First-principles data

[r²SCAN on r²SCAN+rVV10 geometries] silicon-rich amorphous SiN:H network in which H makes up 13% of the atoms (Si52N56H16 cell), reaction Si-N + HBr → Si-Br + H-N of one molecule with one Si-N bond, one Si–N bond (1.78 Å) chosen for a low-lying TS, with 3 N and 1 Si around the attacked Si and 3 Si around the leaving N, whose other bonds lie at 103° and 113° to it (remark: barely checked against measurements; the glass is a bond-switching model; probably about 0.2 eV too low, to judge by coupled cluster on molecules; the attacked bond doesn't fully break): transition-state energy relative to the gas-phase molecule and pristine glass = 0.10 eV
[r²SCAN+rVV10] glassy GeSe2, reaction Ge-Se + HF → Ge-F + H-Se of one molecule with one Ge-Se bond, one bond chosen as representative, 2.41 Å long, coordination 4 Se at the attacked Ge and 2 Ge at the leaving Se, angle at that Se 103° (remark: barely checked against measurements; a learned potential made the glass; probably about 0.2 eV too low, to judge by coupled cluster on molecules; includes a lasting rearrangement of the glass; a higher saddle may lie on the way): transition-state energy relative to the gas-phase molecule and pristine glass = 0.96 eV
[r²SCAN on r²SCAN+rVV10 geometries] amorphous SiCN:H with a hydrogen content of 21 at.% (simulation cell Si46N32C26H28), reaction Si-H + H2 → Si-H + H2 of one molecule with one Si-H bond, minimum from a search over such bonds (remark: barely checked against measurements; the glass is a bond-switching model; this glass's gap and easiest reactions may be those of defects; probably about 0.2 eV too low, to judge by coupled cluster on molecules): transition-state energy relative to the gas-phase molecule and pristine glass = 2.28 eV
[PBE0-D3(BJ) on r²SCAN+rVV10 geometries] glassy TiSi2O6, reaction Si-O + H2O → Si-OH + H-O of one molecule with one Si-O bond, one scissile bond (1.61 Å, chosen for a low TS), attacked Si center bound to 4 O, leaving-group O to 1 Si and 2 Ti at 111° and 138° to the scissile bond (remark: barely checked against measurements; a learned potential made the glass; other bonds change too; probably about 0.2 eV too low, to judge by coupled cluster on molecules; the search is unsure in glasses with a metal; the attacked bond doesn't fully break; counted from a lower form of the glass): transition-state energy relative to the gas-phase molecule and pristine glass = -0.02 eV
[rev-vdW-DF2 on r²SCAN+rVV10 geometries] bridged organosilica glass (SiCOH) with 25% CH2 and 75% O bridges (simulated as Si32C16O48H32), reaction Si-C + CH3OH → Si-OCH3 + H-C of one molecule with one Si-C bond, one bond selected for low ETS, r = 1.86 Å, θ(Si–C–X) = 110°/110°/112°, nearest neighbors of attacked Si: 3 O and 1 C, of leaving C: 2 H and 2 Si (remark: barely checked against measurements; the glass is a bond-switching model; probably about 0.2 eV too low, to judge by coupled cluster on molecules): transition-state energy relative to the gas-phase molecule and pristine glass = 1.28 eV, Ea (from the molecule's lowest state next to the bond) = 1.68 eV
[PBE0-D3(BJ) on r²SCAN+rVV10 geometries] borophosphosilicate glass with three B and two P to 14 Si (modelled as Si28B6P4O75), reaction P=O + HCl → P(Cl)-OH of one molecule with one P=O bond, mean over 2 typical bonds (remark: barely checked against measurements; the glass is a bond-switching model; probably about 0.2 eV too low, to judge by coupled cluster on molecules; many such bonds gave no path; the molecule may have easier ways to react; at some sites it includes a lasting rearrangement of the glass): transition-state energy relative to the gas-phase molecule and pristine glass = 0.87 eV
[r²SCAN+rVV10] amorphous Si40O70 (SiOₓ, x = 1.75), reaction Si-Si + HBr → Si-Br + H-Si of one molecule with one Si-Si bond, low-product site with a 2.3 Å Si–Si bond, target Si bound to 3 O and 1 Si, leaving Si bound to 3 O and 1 Si inclined at 110°, 110° and 111° to the bond (remark: barely checked against measurements; the glass is a bond-switching model; other bonds change too; probably about 0.2 eV too low, to judge by coupled cluster on molecules): transition-state energy relative to the gas-phase molecule and pristine glass = 2.29 eV, Ea (from the molecule's lowest state next to the bond) = 1.19 eV
[ωB97M-V//r²SCAN+rVV10 with a CCSD(T) cluster correction] SiO2(101) surface (α-cristobalite) bearing 4.9 OH/nm² as single silanols, reaction O-AlEt2* + OH → O-AlEt(OH)* + Et (ligand's substitution by a radical; following O-H* + AlEt3 → O-AlEt2* + C2H6; the grafted Al is bonded to one O and one OH of the surface), surface supercell of 1.63 nm² (remark: not checked against measurements): ΔE‡ measured from the infinitely separated reactants = -2.46 eV, backward barrier from the adsorbed products = 0.26 eV, ΔE‡_overall, largest rise from any state to a subsequent one, desorption step included = 0.32 eV
[rev-vdW-DF2 on r²SCAN+rVV10 geometries] glassy LaAlO3, reaction Al-O + NH3 → Al-NH2 + H-O of one molecule with one Al-O bond, at one 1.78 Å bond picked for a low transition state and for a low product, with the attacked Al bonded to 4 O, and the leaving O to 3 Al and 1 La at angles of 91°, 92° and 175° to the bond (remark: barely checked against measurements; a learned potential made the glass; other bonds change too; probably about 0.2 eV too low, to judge by coupled cluster on molecules; the search is unsure in glasses with a metal): transition-state energy relative to the gas-phase molecule and pristine glass = 0.19 eV, Ea (from the molecule's lowest state next to the bond) = 0.92 eV
[r²SCAN+rVV10] Si30B8O72 model of borosilicate glass with four B for every 15 Si, reaction Si-O + NH3 → Si-NH2 + H-O of one molecule with one Si-O bond, averaged over 3 representative bonds (remark: barely checked against measurements; the glass is a bond-switching model; probably about 0.2 eV too low, to judge by coupled cluster on molecules): transition-state energy relative to the gas-phase molecule and pristine glass = 1.51 eV
[PBE0-D3(BJ) on r²SCAN+rVV10 geometries] amorphous SiO2 with one OH group per six Si atoms (Si36O75H6 model), reaction Si-OH + HBr → Si-Br + H2O of one molecule with one Si-OH bond, minimum from a search over such bonds (remark: barely checked against measurements; the glass is a bond-switching model; probably about 0.2 eV too low, to judge by coupled cluster on molecules): transition-state energy relative to the gas-phase molecule and pristine glass = 0.57 eV
[r²SCAN+rVV10] glassy GeSe, reaction Ge-Se + CH3OH → Ge-OCH3 + H-Se of one molecule with one Ge-Se bond, at one 2.58 Å bond picked as typical, with the attacked Ge bonded to 2 Se and 1 Ge, and the leaving Se to 3 Ge at angles of 92° and 93° to the bond (remark: barely checked against measurements; a learned potential made the glass; other bonds change too; probably about 0.2 eV too low, to judge by coupled cluster on molecules; includes a lasting rearrangement of the glass): transition-state energy relative to the gas-phase molecule and pristine glass = 1.94 eV
[rev-vdW-DF2 on r²SCAN+rVV10 geometries] glassy GeS2, reaction Ge-S + H2S → Ge-SH + H-S of one molecule with one Ge-S bond, minimum from a search over such bonds (remark: barely checked against measurements; a learned potential made the glass; probably about 0.2 eV too low, to judge by coupled cluster on molecules; the attacked bond doesn't fully break): transition-state energy relative to the gas-phase molecule and pristine glass = -0.24 eV
[rev-vdW-DF2//r²SCAN+rVV10] clean InN(0001) with a 2×2 In-adatom reconstruction, reaction N2H4(g) → N2H3* + H* (dissociative adsorption; N2H3 goes to the In rest atom and H to the In adatom) at an adatom and the nearest rest atom (bare In and bare In), surface supercell of 1.30 nm² (remark: r2SCAN+rVV10 missed its lab check on barriers; its electronic state is in doubt): ΔE‡ measured from the infinitely separated reactants = -0.16 eV, barrier for the reverse reaction = 0.78 eV
[r²SCAN on r²SCAN+rVV10 geometries] glassy CaMgSi2O6, reaction Si-O + HF → Si-F + H-O of one molecule with one Si-O bond, one bond chosen as representative, 1.65 Å long, coordination 4 O at the attacked Si and 2 Si at the leaving O, angle at that O 121° (remark: barely checked against measurements; a learned potential made the glass; other bonds change too; probably about 0.2 eV too low, to judge by coupled cluster on molecules; the search is unsure in glasses with a metal): transition-state energy relative to the gas-phase molecule and pristine glass = 1.15 eV
[PBE0-D3(BJ) on r²SCAN+rVV10 geometries] glassy As2Se3, reaction Se-Se + H2 → Se-H + H-Se of one molecule with one Se-Se bond, minimum from a search over such bonds (remark: barely checked against measurements; a learned potential made the glass; probably about 0.2 eV too low, to judge by coupled cluster on molecules): transition-state energy relative to the gas-phase molecule and pristine glass = 1.31 eV
[r²SCAN+rVV10] glassy GeO2, reaction Ge-O + HBr → Ge-Br + H-O of one molecule with one Ge-O bond, averaged over 3 representative bonds (remark: barely checked against measurements; a learned potential made the glass; probably about 0.2 eV too low, to judge by coupled cluster on molecules; at some sites the attacked bond doesn't fully break; at some sites a higher saddle may lie on the way): transition-state energy relative to the gas-phase molecule and pristine glass = 0.55 eV, Ea (from the molecule's lowest state next to the bond) = 0.88 eV
[HSE06-D3(BJ)//r²SCAN+rVV10 with a ωB97M-V cluster correction] β-Si3N4(0001) surface with 6.0 NH2/nm² and 6.0 NH/nm², reaction N-SiHCl2* + NH2 → N-SiHCl(NH2)* + Cl (ligand's substitution by a radical; following N-H* + SiHCl3 → N-SiHCl2* + HCl; the grafted Si is bonded to one NH of the surface), surface supercell of 1.50 nm² (remark: not checked against measurements; a barrierless path may exist; a higher saddle may lie on the way; a lower path may exist): ΔE‡ measured from the infinitely separated reactants = 0.22 eV
[r²SCAN on r²SCAN+rVV10 geometries] amorphous InGaZnO4, reaction Ga-O + NH3 → Ga-NH2 + H-O of one molecule with one Ga-O bond, at one 1.91 Å bond picked for a low transition state, with the attacked Ga bonded to 5 O, and the leaving O to 2 Ga and 1 In at angles of 104° and 105° to the bond (remark: barely checked against measurements; a learned potential made the glass; other bonds change too; probably about 0.2 eV too low, to judge by coupled cluster on molecules; the search is unsure in glasses with a metal): transition-state energy relative to the gas-phase molecule and pristine glass = 0.52 eV
[r²SCAN+rVV10] glassy ZnSnO3, reaction Zn-O + H2O → Zn-OH + H-O of one molecule with one Zn-O bond, at one 1.98 Å bond picked for a low product, with the attacked Zn bonded to 5 O, and the leaving O to 2 Zn and 2 Sn at angles of 94°, 102° and 108° to the bond (remark: barely checked against measurements; a learned potential made the glass; other bonds change too; probably about 0.2 eV too low, to judge by coupled cluster on molecules; the search is unsure in glasses with a metal; the attacked bond doesn't fully break): transition-state energy relative to the gas-phase molecule and pristine glass = 1.00 eV
[PBE0-D3(BJ) on r²SCAN+rVV10 geometries] glassy SnO2, reaction Sn-O + CH3OH → Sn-OCH3 + H-O of one molecule with one Sn-O bond, minimum from a search over such bonds (remark: barely checked against measurements; a learned potential made the glass; probably about 0.2 eV too low, to judge by coupled cluster on molecules; the search is unsure in glasses with a metal; the molecule may have easier ways to react; the attacked bond doesn't fully break): transition-state energy relative to the gas-phase molecule and pristine glass = 1.22 eV
[r²SCAN on r²SCAN+rVV10 geometries] glassy Si2N2O, reaction Si-O + CH3OH → Si-OCH3 + H-O of one molecule with one Si-O bond, site selected for a low-energy activated complex, Si–O distance 1.63 Å, first shell of 3 O and 1 N for the attacked Si and 2 Si for the leaving O, Si–O–Si = 122° (remark: barely checked against measurements; a learned potential made the glass; probably about 0.2 eV too low, to judge by coupled cluster on molecules; the attacked bond doesn't fully break): transition-state energy relative to the gas-phase molecule and pristine glass = 0.39 eV, Ea (from the molecule's lowest state next to the bond) = 0.58 eV
[r²SCAN on r²SCAN+rVV10 geometries] amorphous SrTiO3, reaction Sr-O + H2 → Sr-H + H-O of one molecule with one Sr-O bond, lowest found in a search over such bonds (remark: barely checked against measurements; a learned potential made the glass; probably about 0.2 eV too low, to judge by coupled cluster on molecules; the search is unsure in glasses with a metal; reducing the cations instead may be far more favourable; the attacked bond doesn't fully break): transition-state energy relative to the gas-phase molecule and pristine glass = 0.39 eV
[r²SCAN+rVV10] glassy La2Hf2O7, reaction La-O + H2O → La-OH + H-O of one molecule with one La-O bond, single 2.42 Å bond chosen for low ETS, 6 O around the attacked La, 1 Hf and 2 La around the leaving O, whose other bonds make 104° and 131° with this one (remark: barely checked against measurements; a learned potential made the glass; other bonds change too; probably about 0.2 eV too low, to judge by coupled cluster on molecules; the search is unsure in glasses with a metal; the attacked bond doesn't fully break; the energy may include a settling of the glass): transition-state energy relative to the gas-phase molecule and pristine glass = -0.97 eV